Calculated properties

At the r2SCAN+rVV10//rev-vdW-DF2 level, the reaction SiH2I2* → SiH2I* + I* on Si-terminated PtSi(011) (axes b < a < c) precovered with 3.8 CH3 per nm² (in-plane cell area 1.58 nm²) (remark: not checked against measurements) shows a reaction energy with each species adsorbed separately of -1.83 eV. According to PBEsol ΔSCF on r2SCAN geometries, a Hf atom (bonded to 4 O at 2.02 to 2.18 Å and 1 C at 2.34 Å; 1.8 Å from the defect's centre; 2.4 Å into the monoclinic HfO2(001) from the electrode's outer plane) at an O vacancy (2.1 Å into the monoclinic HfO2(001) from the electrode's outer plane) in a stack of monoclinic HfO2(001) film with TaC(001) top and bottom electrodes (remark: atoms' shifts narrowly missed their lab check; one small model of the interface; the stack has a lower, rebuilt form; atoms move off their sites; without the defect, a final state screened by an electron from the metal, up to 1 eV under the poorly screened one; a final state screened by an electron from the metal, up to 1 eV under the poorly screened one; the frozen core made Hf's shifts 21% too large in test molecules) has a Hf 4f core-level shift (CLS) referenced to the same atom in the defect-free cell of -0.20 eV, an initial-state Hf 4f binding energy shift relative to the same atom in the defect-free structure of -0.17 eV and a final-state (screening) contribution to the Hf 4f binding energy shift relative to the same atom in the defect-free structure of -0.03 eV. At the rev-vdW-DF2 level, an ordered monolayer of the aminosilane C8H21NSi (O-H* + R-SiMe2(NMe2) → O-SiMe2R* + HNMe2, R = butyl) on 4H-SiC(0001):OH, with a 1:1 ratio of OH to top-layer Si atoms (1-molecule cell, 2.04 molecules/nm²) (remark: this kind of calculation missed its lab check; on the hexagonally stacked one of this polytype's two terraces; such changes were mostly too negative; the uncoated slab has two close forms, which differ in work function) shows a ΔWF upon coating (vacuum-level offset, band bending not included) of 0.03 eV. At the r2SCAN+rVV10 level, the band of the Ga-O stretch of OH bonded to Ga (one mode per cell) at the reacting site after the step O-SiH2(NHtBu)* + H2O → O-SiH2(OH)* + tBuNH2 (earlier: SiH2(NHtBu)2 binds at O-H and loses NHtBu as tBuNH2) on amorphous InGaZnO4 with a surface OH density of 6.9 nm⁻² (in-plane cell area of 1.2 nm²) (remark: such values missed their lab check in r2SCAN+rVV10; one small patch, and a learned potential made the glass; the product may have lower forms) shows a wave number (harmonic) of 629 cm^-1. According to harmonic transition-state theory on rev-vdW-DF2, AlH(CH3)2* → Al(CH3)2* + H* on the Al-terminated Al3Ta(110) surface with 3.6 N(CH3)2/nm² preadsorbed (in-plane cell area 1.4 nm²) (remark: this method missed its lab check on clean surfaces' barriers) has a 200 °C forward rate constant, log10(k/s⁻¹) of 8.8, a 300 °C forward rate constant, log10(k/s⁻¹) of 9.6, a 400 °C forward rate constant, log10(k/s⁻¹) of 10.2 and a log10 of the reactive sticking probability at 300 °C, assuming no blocking by the layer of -1.6. At the LAK on r2SCAN geometries level, an O atom (bonded to 4 In; 3.10 Å from the defect) at an O vacancy holding two H (charge +2; as one H on metal and a hydroxyl; the missing O was bonded to 4 In; nearest metals In at 2.1 Å, In at 2.1 Å, In at 2.4 Å, In at 2.6 Å and In at 3.5 Å) in In2O3 (amorphous) (remark: such values missed their lab check; a learned potential made the glass; the sign means little, as η is near 1) shows an electric quadrupole coupling constant C_Q of the O-17 nucleus of -1.13 MHz. According to harmonic transition-state theory on r2SCAN+rVV10//rev-vdW-DF2, CH3OH* → CH3* + OH* on the Ru(0001) surface with 1.3 (Cp) nm⁻² preadsorbed (in-plane cell area 1.59 nm²) (remark: the same calculation in rev-vdW-DF2 missed its lab check on clean surfaces' barriers; a structure isn't fully relaxed; a lower path, on which other bonds change too, may exist) has a 200 °C forward rate constant, log10(k/s⁻¹) of 0.5, a 300 °C forward rate constant, log10(k/s⁻¹) of 3.0, a 400 °C forward rate constant, log10(k/s⁻¹) of 4.7, a log10 of the site-normalized backward rate constant in s⁻¹ at unit coverages, 300 °C of -7.3 and a log10 of the reactive sticking probability at 300 °C, assuming no blocking by the layer of -6.3. According to r²SCAN, near-interface Ga_Al in an a-Al2O3/a-InGaZnO4 stack (2.0 Å from interface 2 in a-Al2O3, coordinated by 4 O) (remark: one site in one model; shallow levels aren't counted) has a stable charge state across the a-InGaZnO4 band gap of 0.00 e. At the HSE level, La on Al's site next to interstitial O in α-Al2O3 (R-3c) (in its lowest form at each charge) (remark: not checked against measurements) shows a Fermi level above E_V at which the stable charge state changes between 0 and -2, for a hydrostatic volume change of -1.5% of 4.318 eV, a Fermi level above E_V at which the stable charge state changes between 0 and -2, for a hydrostatic volume change of +1.5% of 4.265 eV, a Fermi level above E_V at which the stable charge state changes between 0 and -2, with -2% biaxial strain in the (001) plane of 4.256 eV, a Fermi level above E_V at which the stable charge state changes between 0 and -2, with +2% biaxial strain in the (001) plane of 4.061 eV, an ε(0/-2) − E_VBM for the lowest-energy orientation under [100] uniaxial stress at -1% strain of 4.309 eV and an ε(0/-2) − E_VBM for the lowest-energy orientation under [100] uniaxial stress at +1% strain of 4.263 eV. According to HSE, B on Al's site next to interstitial N in wurtzite AlN (P63mc) (charge +1, spin 1, about Cs symmetry, nucleus: N with 1 N at 1.27 Å, 1 B at 1.62 Å and 1 Al at 2.02 Å, part of the defect and with the most spin) (remark: the ground state is unsure) has a smallest-magnitude principal value of the ¹⁴N hyperfine tensor of -9.06 MHz, a principal component of A(¹⁴N) with the second-largest magnitude of 10.8 MHz, a largest-magnitude principal value of the ¹⁴N hyperfine tensor of 44.3 MHz and a core contribution to A_iso(¹⁴N) of -23.6 MHz. According to optB86b-vdW on r2SCAN geometries, vacancy-mediated Ge diffusion in hexagonal niobium nitride (P-6m2, no. 187) (substitutional on the Nb site, paired with V_Nb) (remark: not checked against measurements; activation energies built on it missed their lab check) has an activation energy for migration within the (001) plane of 2.34 eV, an upper bound on the migration barrier for three-dimensional diffusion of 3.37 eV and a maximum saddle-point energy of the dopant-moving jumps, with the lowest dopant–vacancy pair as zero of 0.08 eV. According to r²SCAN, a Zn atom (bonded to 4 O; 3.65 Å from the defect) at interstitial H (charge -1; as H on metal; nearest metals Zn at 1.7 Å, Zn at 1.7 Å, Zn at 2.5 Å, Zn at 2.7 Å and In at 3.0 Å) in amorphous mixed oxide of indium, gallium and zinc in the atomic proportions 2:1:3 (remark: not checked against measurements; a learned potential made the glass; usually not the lowest form at this charge; includes a lasting rearrangement of the glass; without the cell's charged background, about 0.2 eV higher per unit of positive charge; with the core hole its sign may differ) has a ΔE_B(Zn 1s, initial state) with respect to the pristine-film Zn average of -0.06 eV and a Zn 1s binding energy shift in the initial-state approximation, relative to the same atom without the defect of 0.05 eV. According to r2SCAN+rVV10 on r2SCAN geometries, Rh dissolved interstitially in a-SiCN:H with 21% H (q = 0, average of the lowest-energy sites of the cells) (remark: not checked against measurements; the glass is a bond-switching model; the guest binds to a flaw of the glass in some cells; the glass settled further in some cells) has a dissolution energy relative to bulk Rh of 0.38 eV and an incorporation energy relative to an isolated Rh atom of -5.41 eV. According to HSE, the complex formed by a Li-on-Ga substitution and a Fe-on-Ga substitution in monoclinic gallium oxide (S = 5/2 center of charge -2 and roughly C1 symmetry, on one Ga site coordinated by 6 O at 2.00 Å on average and another by 6 O at 2.00 Å on average) has a net unpaired spin on all iron atoms combined of 4.28 electrons, a net unpaired spin on all gallium atoms combined of 0.04 electrons, a net unpaired spin on all lithium atoms combined of 0.00 electrons and a net unpaired spin on all oxygen atoms combined of 0.68 electrons. According to ωB97M-V//r2SCAN+rVV10, the reaction Y* + 3 F* + 2 Si(CH3)3(OCH3)(g) → Y vacancy + YF(OCH3)2(g) + 2 SiF(CH3)3(g) at a top Y atom (originally bonded to 8 F) on YF3(010) slab (surface area of 1.66 nm² per cell) (remark: r2SCAN+rVV10 missed its lab check on which materials etch) has a total reaction energy per atom removed of 6.75 eV. According to rev-vdW-DF2, an ordered monolayer of the alcohol C10H5F17O (R-OH → RO* + ½ H2, R = 1H,1H,2H,2H-perfluorodecyl) on bare (111)-oriented copper surface (1-molecule cell, 2.6 molecules/nm²) has a gauche defect count of the molecular tails of 0 per cell, an average number of bonds formed with the substrate of 3 per molecule and an average distance from the adsorbate's O to the surface Cu atoms it is bonded to of 2.03 Å.